DFT results

ScCuSi (Pnma) by r2SCAN -> volumetric mass density 4.87 g/cm^3, decomposition energy ΔEd (compound minus competing phases) -42 meV atom⁻¹, energy of cohesion 4.89 eV atom⁻¹, DOS at the Fermi level 0.30 per eV per atom; vs observed: density 4.81 g/cm³ (TiNiSi type, X-ray density, X-ray diffraction)
Tl3PO4 (P63) by r2SCAN+rVV10 -> volumetric mass density 7.91 g/cm^3, decomposition energy ΔEd (compound minus competing phases) -184 meV atom⁻¹, energy of cohesion 4.45 eV atom⁻¹
TlNi2S2 (I4/mmm) by PBE -> volumetric mass density 6.86 g/cm^3, decomposition energy ΔEd (compound minus competing phases) 41 meV atom⁻¹, energy of cohesion 3.86 eV atom⁻¹, DOS at the Fermi level 0.94 per eV per atom
RuIrP (Pnma) by r2SCAN -> volumetric mass density 12.63 g/cm^3, energy of cohesion 6.07 eV atom⁻¹, DOS at the Fermi level 0.344 per eV per atom